Calculated properties

* Al2O3 on As-terminated In0.5Ga0.5As(001), As atom (bonded to 1 As at 2.44 Å, 1 Al at 2.46 Å, 1 Ga at 2.60 Å and 1 In at 2.70 Å; 4.3 Å from the defect's centre; 1.2 Å into the In0.5Ga0.5As from the interface) at a regular As-As bond with added 2 H (charge +2; 1.1 Å into the In0.5Ga0.5As from the interface) in a stack: r2SCAN ΔSCF on HSE06 geometries (remark: atoms' shifts narrowly missed their lab check; one small model of the interface; the alloy is an ordered stand-in; atoms move off their sites) XPS binding-energy shift of As 3d from the same atom's defect-free value 1.56 eV
* zinc-blende GaAs (#216), arsenic–magnesium complex (AsGa–MgGa), charge -1, atom: As with 3 Ga at 2.41 to 2.42 Å and 1 Mg at 2.53 Å, 2.5 Å from the defect: r2SCAN ΔSCF (remark: such values missed their lab check; one k-point can split like atoms by about 0.3 eV) change in arsenic 3d binding energy from its perfect-crystal value -0.63 eV, initial-state contribution to the As 3d core-level shift relative to the perfect crystal -0.72 eV, core-hole screening component of the arsenic 3d XPS chemical shift vs. the defect-free crystal 0.09 eV
* zinc-blende AlAs (F-43m), Te on As's site next to a vacancy of As, charge 0, atom: As with 4 Al at 2.44 to 2.46 Å, 4.1 Å from the defect: r2SCAN ΔSCF (remark: such values missed their lab check; one k-point can split like atoms by about 0.3 eV) change in arsenic 3d binding energy from its perfect-crystal value -0.20 eV, initial-state contribution to the As 3d core-level shift relative to the perfect crystal -0.15 eV, core-hole screening component of the arsenic 3d XPS chemical shift vs. the defect-free crystal -0.05 eV